Relaxed structures from a DFT study of Sc on Al's site at the threading edge (a-type) dislocation in AlN (P63mc)

They can include metastable forms and reference structures, such as a clean host or a free molecule. Learned potentials proposed many of the starting structures, and made any amorphous part.

The defect in the dipole's cell (Al339N340Sc), relaxed in r2SCAN:
680
Lattice="26.4386 0 -0.0002 1.6211 26.9622 -0.0001 0 0 9.9566" pbc="T T T"
Al 21.03 18.956 0.046
Al 18.084 19.375 0.003
N 8.994 9.065 1.821
N 22.23 16.191 1.839
N 23.585 18.988 1.829
N 18.893 0.212 1.899
N 22.166 0.163 1.901
N 25.458 0.244 1.899
N 2.346 0.412 1.897
N 15.567 0.392 1.9
N 5.67 0.588 1.898
N 12.252 0.579 1.9
N 8.963 0.668 1.9
N 20.552 2.83 1.895
N 23.788 2.832 1.896
N 0.618 2.924 1.896
N 17.301 2.919 1.898
N 3.933 3.091 1.898
N 13.997 3.098 1.899
N 7.294 3.302 1.901
N 10.644 3.309 1.902
N 18.996 5.529 1.894
N 22.177 5.481 1.891
N 25.365 5.515 1.892
N 2.15 5.634 1.897
N 15.787 5.657 1.899
N 5.442 5.85 1.905
N 12.502 5.879 1.907
N 8.982 6.252 1.932
N 20.659 8.191 1.884
N 23.725 8.176 1.883
N 17.618 8.302 1.885
N 26.781 8.262 1.883
N 3.343 8.448 1.88
N 14.636 8.493 1.881
N 6.223 8.736 1.857
N 11.769 8.773 1.857
N 22.202 10.875 1.875
N 25.192 10.919 1.874
N 19.223 10.968 1.877
N 1.7 11.104 1.877
N 16.291 11.173 1.881
N 4.603 11.358 1.872
N 13.387 11.402 1.873
N 7.496 11.618 1.858
N 10.49 11.632 1.858
N 20.737 13.612 1.867
N 23.692 13.565 1.863
N 26.609 13.757 1.871
N 17.837 13.859 1.88
N 3.075 14.011 1.875
N 14.92 14.069 1.878
N 5.999 14.231 1.871
N 8.993 14.314 1.869
N 11.989 14.256 1.872
N 25.102 16.383 1.859
N 19.38 16.535 1.88
N 1.545 16.669 1.875
N 16.456 16.744 1.882
N 4.484 16.873 1.876
N 13.504 16.91 1.878
N 7.481 16.983 1.876
N 10.502 16.994 1.877
N 21.019 19.172 1.877
N 26.364 19.313 1.871
N 18.091 19.402 1.888
N 2.876 19.505 1.878
N 5.909 19.628 1.881
N 15.099 19.557 1.882
N 8.981 19.679 1.882
N 12.054 19.655 1.883
N 24.012 21.781 1.902
N 20.131 21.959 1.879
N 27.358 22.033 1.893
N 16.911 22.138 1.9
N 4.164 22.204 1.89
N 7.367 22.308 1.89
N 10.546 22.333 1.89
N 13.72 22.275 1.893
N 22.135 24.443 1.914
N 25.48 24.512 1.903
N 2.39 24.706 1.896
N 18.754 24.659 1.909
N 15.448 24.839 1.897
N 5.69 24.872 1.895
N 8.95 24.967 1.895
N 12.19 24.957 1.896
Al 22.591 20.502 2.442
Al 18.499 21.188 2.432
Al 18.913 2.021 2.474
Al 22.167 1.972 2.476
Al 25.437 2.046 2.475
Al 2.306 2.205 2.476
Al 15.615 2.189 2.476
Al 5.643 2.39 2.476
Al 12.289 2.386 2.476
Al 8.969 2.482 2.476
Al 20.576 4.629 2.477
Al 23.777 4.629 2.477
Al 0.562 4.717 2.478
Al 17.365 4.718 2.478
Al 3.834 4.879 2.481
Al 14.104 4.889 2.481
Al 7.188 5.09 2.502
Al 10.747 5.104 2.498
Al 19.103 7.325 2.481
Al 22.187 7.275 2.48
Al 25.28 7.309 2.48
Al 1.912 7.424 2.483
Al 16.052 7.45 2.483
Al 4.913 7.615 2.485
Al 13.071 7.644 2.485
Al 7.747 7.923 2.489
Al 10.258 7.948 2.494
Al 20.687 9.98 2.479
Al 23.709 9.964 2.478
Al 17.696 10.098 2.481
Al 26.719 10.053 2.479
Al 3.236 10.245 2.478
Al 14.758 10.294 2.479
Al 6.136 10.513 2.474
Al 11.861 10.546 2.475
Al 8.997 10.763 2.473
Al 22.204 12.65 2.476
Al 25.199 12.696 2.476
Al 19.224 12.752 2.479
Al 1.696 12.897 2.475
Al 16.312 12.975 2.478
Al 4.603 13.147 2.475
Al 13.398 13.191 2.477
Al 7.516 13.369 2.477
Al 10.479 13.383 2.478
Al 23.713 15.32 2.472
Al 20.721 15.375 2.477
Al 26.621 15.54 2.472
Al 17.85 15.66 2.48
Al 3.076 15.804 2.476
Al 14.931 15.863 2.478
Al 6.011 16.006 2.478
Al 11.983 16.031 2.478
Al 8.995 16.084 2.478
Al 22.244 17.904 2.465
Al 25.06 18.152 2.461
Al 19.478 18.347 2.487
Al 1.463 18.462 2.475
Al 16.546 18.543 2.479
Al 4.427 18.658 2.476
Al 13.551 18.697 2.477
Al 7.458 18.763 2.476
Al 10.511 18.775 2.476
Al 25.811 21.044 2.458
Al 2.603 21.275 2.467
Al 15.276 21.343 2.467
Al 5.796 21.409 2.471
Al 12.117 21.441 2.473
Al 8.963 21.464 2.473
Al 23.83 23.597 2.468
Al 20.379 23.685 2.457
Al 27.209 23.816 2.47
Al 17.055 23.927 2.465
Al 4.08 23.989 2.472
Al 7.34 24.097 2.473
Al 10.566 24.124 2.474
Al 13.791 24.066 2.472
Al 22.14 26.277 2.474
Al 25.446 26.325 2.473
Al 2.34 26.498 2.474
Al 18.813 26.453 2.468
Al 15.495 26.636 2.473
Al 5.662 26.666 2.473
Al 8.951 26.767 2.474
Al 12.212 26.757 2.474
N 7.715 7.837 4.343
N 10.288 7.852 4.344
N 8.999 10.733 4.33
N 23.72 15.296 4.344
N 22.229 17.855 4.32
N 25.06 18.123 4.333
N 18.911 2.043 4.387
N 22.168 1.991 4.386
N 25.439 2.07 4.385
N 2.308 2.234 4.386
N 15.612 2.219 4.387
N 5.648 2.418 4.391
N 12.284 2.412 4.392
N 8.97 2.506 4.392
N 20.577 4.642 4.381
N 23.776 4.643 4.381
N 0.559 4.735 4.382
N 17.369 4.732 4.383
N 3.83 4.901 4.386
N 14.109 4.909 4.388
N 7.208 5.125 4.394
N 10.735 5.134 4.395
N 19.108 7.323 4.373
N 22.188 7.277 4.373
N 25.276 7.309 4.372
N 1.899 7.417 4.37
N 16.068 7.44 4.371
N 4.883 7.592 4.363
N 13.104 7.617 4.365
N 20.684 9.971 4.367
N 23.711 9.956 4.366
N 26.725 10.04 4.366
N 17.69 10.081 4.369
N 3.242 10.225 4.366
N 14.755 10.273 4.368
N 6.142 10.485 4.355
N 11.859 10.517 4.355
N 22.201 12.637 4.36
N 19.209 12.732 4.364
N 25.211 12.679 4.359
N 1.712 12.876 4.364
N 16.3 12.954 4.369
N 4.619 13.125 4.363
N 13.386 13.168 4.364
N 7.525 13.348 4.353
N 10.473 13.362 4.353
N 20.704 15.348 4.352
N 26.635 15.519 4.357
N 17.844 15.642 4.37
N 3.088 15.784 4.365
N 14.923 15.844 4.369
N 6.019 15.991 4.363
N 11.976 16.016 4.364
N 8.995 16.072 4.362
N 19.487 18.327 4.372
N 1.457 18.444 4.365
N 16.55 18.527 4.374
N 4.425 18.649 4.37
N 13.55 18.687 4.373
N 7.457 18.76 4.37
N 10.51 18.771 4.371
N 22.584 20.548 4.386
N 25.788 21.052 4.393
N 18.459 21.18 4.386
N 2.591 21.283 4.384
N 15.272 21.344 4.379
N 5.791 21.418 4.38
N 12.117 21.447 4.379
N 8.962 21.472 4.379
N 23.828 23.612 4.397
N 20.378 23.749 4.401
N 27.205 23.839 4.387
N 4.079 24.012 4.385
N 17.049 23.953 4.386
N 7.341 24.116 4.383
N 10.566 24.14 4.383
N 13.79 24.083 4.385
N 22.138 26.296 4.394
N 25.448 26.349 4.389
N 2.342 26.528 4.386
N 18.808 26.494 4.383
N 5.665 26.694 4.387
N 15.49 26.665 4.388
N 8.953 26.79 4.387
N 12.21 26.78 4.387
Al 5.431 5.858 4.941
Al 12.517 5.886 4.94
Al 8.989 6.308 4.862
Al 8.996 9.005 4.942
Al 18.887 0.24 4.964
Al 22.164 0.185 4.961
Al 25.461 0.273 4.962
Al 2.349 0.443 4.963
Al 15.562 0.424 4.964
Al 5.673 0.613 4.962
Al 12.25 0.603 4.962
Al 8.963 0.688 4.961
Al 20.552 2.849 4.963
Al 0.619 2.949 4.962
Al 17.3 2.941 4.962
Al 23.789 2.852 4.962
Al 3.933 3.118 4.96
Al 13.997 3.122 4.961
Al 7.295 3.329 4.954
Al 10.644 3.333 4.954
Al 19 5.538 4.962
Al 22.178 5.492 4.963
Al 25.362 5.527 4.961
Al 2.141 5.646 4.957
Al 15.798 5.665 4.957
Al 20.66 8.188 4.966
Al 23.724 8.175 4.965
Al 17.621 8.293 4.966
Al 26.779 8.257 4.965
Al 3.338 8.434 4.965
Al 14.643 8.476 4.966
Al 6.228 8.702 4.956
Al 11.765 8.735 4.957
Al 22.201 10.865 4.968
Al 25.199 10.907 4.967
Al 19.215 10.953 4.968
Al 1.711 11.086 4.965
Al 16.281 11.153 4.966
Al 4.617 11.335 4.963
Al 13.376 11.378 4.965
Al 7.509 11.588 4.961
Al 10.48 11.603 4.962
Al 23.699 13.548 4.967
Al 20.726 13.592 4.969
Al 26.625 13.737 4.964
Al 17.824 13.838 4.966
Al 3.092 13.989 4.964
Al 14.906 14.047 4.967
Al 6.015 14.211 4.965
Al 11.978 14.236 4.966
Al 8.995 14.298 4.964
Al 22.227 16.163 4.962
Al 25.108 16.36 4.961
Al 19.378 16.511 4.967
Al 1.554 16.646 4.964
Al 16.45 16.727 4.97
Al 4.493 16.857 4.967
Al 13.498 16.895 4.969
Al 7.485 16.972 4.967
Al 10.5 16.984 4.967
Al 23.554 18.942 4.951
Al 21.064 19.11 4.985
Al 26.335 19.285 4.968
Al 18.105 19.389 4.977
Al 2.862 19.493 4.97
Al 15.104 19.549 4.973
Al 5.905 19.625 4.969
Al 8.98 19.678 4.968
Al 12.055 19.652 4.969
Al 24.001 21.787 4.96
Al 27.35 22.048 4.965
Al 4.16 22.219 4.966
Al 16.888 22.159 4.967
Al 7.366 22.32 4.966
Al 10.547 22.342 4.966
Al 13.72 22.284 4.967
Al 22.13 24.467 4.964
Al 25.482 24.539 4.963
Al 2.39 24.735 4.965
Al 18.729 24.713 4.966
Al 5.692 24.896 4.965
Al 15.443 24.864 4.967
Al 8.952 24.985 4.964
Al 12.189 24.974 4.965
Al 19.934 22.092 5.111
N 6.223 8.736 6.835
N 11.769 8.773 6.835
N 8.994 9.065 6.799
N 7.496 11.618 6.836
N 10.49 11.632 6.836
N 20.737 13.612 6.846
N 23.692 13.565 6.841
N 26.61 13.756 6.85
N 5.999 14.231 6.849
N 8.993 14.314 6.847
N 22.23 16.187 6.817
N 25.104 16.38 6.838
N 23.595 18.977 6.817
N 26.365 19.311 6.849
N 18.89 0.212 6.881
N 22.166 0.164 6.875
N 25.458 0.244 6.876
N 2.346 0.412 6.875
N 15.564 0.397 6.877
N 5.67 0.588 6.877
N 12.251 0.581 6.878
N 8.962 0.668 6.878
N 20.552 2.83 6.874
N 23.788 2.832 6.873
N 0.618 2.924 6.874
N 17.301 2.92 6.876
N 3.933 3.091 6.876
N 13.996 3.099 6.877
N 7.294 3.302 6.879
N 10.644 3.31 6.88
N 18.996 5.529 6.872
N 22.177 5.481 6.87
N 25.366 5.515 6.87
N 2.15 5.633 6.875
N 15.787 5.657 6.877
N 5.442 5.85 6.883
N 12.502 5.88 6.885
N 8.983 6.252 6.911
N 20.659 8.191 6.862
N 23.725 8.176 6.861
N 17.618 8.302 6.863
N 26.781 8.261 6.861
N 3.344 8.448 6.858
N 14.636 8.493 6.86
N 22.202 10.875 6.853
N 25.192 10.919 6.852
N 19.223 10.969 6.856
N 1.7 11.104 6.855
N 16.291 11.174 6.858
N 4.603 11.358 6.85
N 13.387 11.403 6.851
N 17.838 13.861 6.858
N 3.075 14.011 6.854
N 14.92 14.069 6.856
N 11.989 14.256 6.85
N 19.384 16.543 6.858
N 1.546 16.668 6.854
N 16.455 16.744 6.858
N 4.485 16.873 6.854
N 13.504 16.91 6.857
N 7.481 16.983 6.854
N 10.502 16.994 6.855
N 21.032 19.205 6.855
N 18.084 19.401 6.853
N 2.876 19.505 6.856
N 5.909 19.628 6.859
N 15.097 19.559 6.863
N 8.98 19.679 6.86
N 12.053 19.655 6.861
N 24.005 21.777 6.883
N 20.059 21.992 6.924
N 27.357 22.033 6.873
N 16.885 22.146 6.864
N 4.164 22.204 6.869
N 7.366 22.308 6.868
N 10.544 22.333 6.868
N 13.714 22.276 6.868
N 22.134 24.446 6.878
N 25.479 24.511 6.881
N 2.389 24.706 6.875
N 18.736 24.679 6.872
N 15.443 24.843 6.876
N 5.69 24.872 6.873
N 8.949 24.967 6.873
N 12.188 24.957 6.874
Al 23.713 15.319 7.449
Al 22.237 17.904 7.42
Al 25.067 18.145 7.446
Al 19.488 18.36 7.443
Al 22.595 20.486 7.397
Al 25.808 21.043 7.431
Al 2.603 21.275 7.445
Al 5.796 21.409 7.45
Al 23.827 23.598 7.441
Al 20.373 23.753 7.443
Al 27.208 23.815 7.448
Al 4.08 23.989 7.45
Al 22.145 26.281 7.449
Al 25.446 26.326 7.449
Al 18.912 2.023 7.454
Al 22.169 1.973 7.453
Al 25.437 2.046 7.453
Al 2.306 2.205 7.454
Al 15.613 2.192 7.456
Al 5.643 2.39 7.455
Al 12.289 2.387 7.455
Al 8.969 2.483 7.455
Al 20.575 4.629 7.456
Al 23.777 4.629 7.455
Al 0.562 4.717 7.456
Al 17.365 4.718 7.457
Al 3.834 4.879 7.459
Al 14.104 4.89 7.459
Al 7.188 5.09 7.48
Al 10.747 5.104 7.477
Al 19.103 7.325 7.459
Al 22.187 7.276 7.458
Al 25.28 7.309 7.458
Al 1.912 7.424 7.461
Al 16.052 7.451 7.462
Al 4.913 7.615 7.463
Al 13.07 7.645 7.463
Al 7.747 7.923 7.468
Al 10.258 7.948 7.472
Al 20.687 9.98 7.458
Al 23.709 9.963 7.457
Al 17.696 10.098 7.459
Al 26.719 10.052 7.457
Al 3.236 10.245 7.456
Al 14.758 10.295 7.457
Al 6.136 10.513 7.452
Al 11.861 10.547 7.453
Al 8.997 10.763 7.451
Al 22.204 12.65 7.453
Al 25.199 12.695 7.454
Al 19.224 12.753 7.457
Al 1.696 12.896 7.454
Al 16.312 12.976 7.455
Al 4.603 13.147 7.453
Al 13.398 13.19 7.455
Al 7.516 13.369 7.456
Al 10.479 13.382 7.456
Al 20.721 15.376 7.453
Al 26.623 15.538 7.451
Al 17.852 15.663 7.453
Al 3.077 15.804 7.454
Al 14.93 15.862 7.456
Al 6.011 16.006 7.456
Al 11.983 16.031 7.457
Al 8.995 16.084 7.456
Al 1.464 18.462 7.453
Al 16.543 18.538 7.457
Al 4.427 18.658 7.454
Al 13.548 18.696 7.456
Al 7.458 18.763 7.454
Al 10.511 18.775 7.455
Al 18.423 21.171 7.457
Al 15.263 21.344 7.455
Al 12.114 21.441 7.452
Al 8.962 21.464 7.452
Al 17.047 23.931 7.452
Al 7.34 24.097 7.451
Al 10.565 24.124 7.452
Al 13.788 24.067 7.452
Al 2.34 26.498 7.452
Al 18.805 26.461 7.46
Al 15.493 26.639 7.453
Al 5.662 26.666 7.452
Al 8.951 26.767 7.452
Al 12.211 26.758 7.452
N 25.277 7.31 9.35
N 1.899 7.418 9.348
N 16.067 7.439 9.35
N 4.883 7.592 9.342
N 13.103 7.617 9.343
N 7.715 7.837 9.321
N 10.288 7.851 9.323
N 20.684 9.97 9.345
N 23.711 9.956 9.344
N 26.725 10.04 9.344
N 17.689 10.08 9.347
N 3.242 10.226 9.344
N 14.753 10.271 9.346
N 6.141 10.485 9.334
N 11.858 10.516 9.334
N 8.998 10.733 9.308
N 22.202 12.636 9.338
N 19.208 12.729 9.342
N 25.212 12.678 9.337
N 1.712 12.877 9.342
N 16.296 12.949 9.346
N 4.618 13.125 9.341
N 13.384 13.166 9.343
N 7.525 13.348 9.331
N 10.472 13.362 9.332
N 20.705 15.345 9.331
N 23.724 15.291 9.322
N 26.633 15.522 9.336
N 17.832 15.628 9.344
N 3.087 15.785 9.343
N 14.916 15.839 9.347
N 6.019 15.991 9.341
N 11.974 16.016 9.343
N 8.995 16.072 9.341
N 22.248 17.842 9.281
N 25.05 18.133 9.317
N 19.459 18.293 9.338
N 1.454 18.445 9.344
N 4.423 18.649 9.348
N 7.456 18.76 9.349
N 10.509 18.771 9.349
N 20.425 23.851 9.349
N 18.91 2.046 9.365
N 22.173 2 9.364
N 25.441 2.072 9.363
N 2.309 2.234 9.364
N 15.612 2.216 9.367
N 5.648 2.418 9.369
N 12.285 2.411 9.37
N 8.97 2.506 9.37
N 20.577 4.643 9.359
N 23.778 4.646 9.359
N 0.559 4.736 9.36
N 17.368 4.732 9.362
N 3.83 4.901 9.364
N 14.109 4.908 9.366
N 7.208 5.125 9.372
N 10.735 5.133 9.374
N 19.108 7.322 9.351
N 22.188 7.277 9.351
N 16.536 18.51 9.352
N 13.545 18.686 9.351
N 22.512 20.601 9.365
N 18.394 21.124 9.351
N 25.779 21.053 9.369
N 2.589 21.283 9.362
N 15.266 21.347 9.365
N 5.79 21.418 9.358
N 12.115 21.447 9.358
N 8.961 21.472 9.357
N 23.829 23.626 9.374
N 27.205 23.841 9.365
N 17.059 23.945 9.368
N 4.079 24.012 9.363
N 7.341 24.116 9.361
N 10.566 24.14 9.362
N 13.79 24.083 9.364
N 22.158 26.329 9.369
N 25.451 26.355 9.367
N 2.343 26.529 9.364
N 18.805 26.485 9.373
N 5.666 26.694 9.365
N 15.491 26.662 9.367
N 8.953 26.79 9.365
N 12.21 26.78 9.366
Al 8.988 6.308 9.84
Sc 20.363 21.839 9.845
Al 18.886 0.239 9.939
Al 22.174 0.2 9.943
Al 25.464 0.276 9.941
Al 2.35 0.443 9.941
Al 15.565 0.418 9.944
Al 5.673 0.613 9.94
Al 12.251 0.601 9.941
Al 8.964 0.688 9.94
Al 20.552 2.85 9.941
Al 17.3 2.941 9.94
Al 23.792 2.856 9.941
Al 0.62 2.95 9.94
Al 3.934 3.119 9.938
Al 13.997 3.121 9.939
Al 7.295 3.329 9.932
Al 10.645 3.333 9.933
Al 19 5.538 9.94
Al 22.178 5.492 9.941
Al 25.363 5.528 9.94
Al 2.142 5.646 9.936
Al 15.798 5.665 9.936
Al 5.432 5.859 9.919
Al 12.517 5.885 9.918
Al 20.66 8.188 9.944
Al 23.725 8.175 9.944
Al 17.62 8.292 9.945
Al 26.78 8.257 9.944
Al 3.339 8.434 9.943
Al 14.642 8.475 9.944
Al 6.228 8.702 9.934
Al 11.765 8.734 9.935
Al 8.996 9.005 9.921
Al 22.201 10.864 9.946
Al 25.199 10.906 9.945
Al 19.214 10.951 9.947
Al 1.711 11.087 9.944
Al 16.28 11.15 9.945
Al 4.617 11.336 9.941
Al 13.375 11.377 9.943
Al 7.509 11.588 9.94
Al 10.48 11.603 9.94
Al 23.701 13.545 9.945
Al 20.726 13.588 9.947
Al 26.624 13.739 9.942
Al 17.819 13.829 9.944
Al 3.092 13.989 9.942
Al 14.904 14.044 9.945
Al 6.015 14.211 9.943
Al 11.977 14.236 9.944
Al 8.995 14.298 9.942
Al 22.232 16.152 9.94
Al 25.105 16.365 9.939
Al 19.361 16.483 9.946
Al 1.554 16.647 9.943
Al 16.442 16.718 9.949
Al 4.492 16.857 9.946
Al 13.495 16.894 9.947
Al 7.484 16.972 9.945
Al 10.499 16.984 9.946
Al 23.54 18.965 9.924
Al 26.332 19.287 9.948
Al 2.86 19.493 9.949
Al 15.101 19.549 9.948
Al 5.904 19.625 9.947
Al 8.979 19.679 9.946
Al 12.053 19.652 9.948
Al 24.014 21.808 9.943
Al 27.349 22.05 9.944
Al 4.159 22.219 9.945
Al 7.365 22.32 9.944
Al 10.546 22.342 9.945
Al 13.72 22.284 9.947
Al 22.143 24.517 9.948
Al 25.485 24.547 9.942
Al 2.391 24.735 9.943
Al 5.692 24.896 9.943
Al 15.452 24.857 9.943
Al 8.952 24.986 9.942
Al 12.191 24.974 9.943
Al 16.916 22.142 9.952
Al 18.764 24.676 9.954
